Computed values

compound; space group; functional; result
tetragonal TiCuAl4; I4/mmm; r2SCAN; "lattice parameter a 6.367 Å; c-axis lattice parameter 5.467 Å; density 3.287 g/cc; average nearest-neighbor distance ⟨dNN⟩ 2.634 Å"
CdHgSTe; Cm; r2SCAN; "lattice parameter a 14.64 Å; b 4.428 Å; c-axis lattice parameter 7.591 Å; density 6.490 g/cc; average nearest-neighbor distance ⟨dNN⟩ 2.621 Å; angle β between the conventional lattice vectors a and c 100.6 °"